Calculated properties

When Fe5Si3 (P63/mcm) is measured, the Debye temperature is 418 K.
Q: What does DFT-r2SCAN give for xifengite (Fe5Si3) (remark: metallic, and in good metals electrons carry most of the heat)?
A: The bulk over shear modulus is 2.25, the longitudinal sound speed is 6.59 km/s, the transverse sound speed is 3.48 km/s, the mean sound speed is 3.89 km/s, the Debye temperature is 514 K and the minimum lattice thermal conductivity is 1.5 W/(m K).